First-principles data

According to r2SCAN, BaMg2Au4Zn (space group R-3m) has a Ba-site V_zz of -6.29 ×10²¹ V/m², an asymmetry parameter of the electric field gradient at Ba of 0.00, a Ba quadrupolar coupling constant C_Q (absolute value) of 35.9 MHz, a highest-frequency Ba NQR line of 17.9 MHz, a Mg-site V_zz of 1.28 ×10²¹ V/m² and an asymmetry parameter of the electric field gradient at Mg of 0.00.

At the r2SCAN+rVV10 level, K2AgPS4 (space group P-1, #2) shows an Ag-site V_zz of 12.7 ×10²¹ V/m², an asymmetry parameter of the electric field gradient at Ag of 0.31, a P-site V_zz of -1.17 ×10²¹ V/m² and an asymmetry parameter of the electric field gradient at P of 0.59.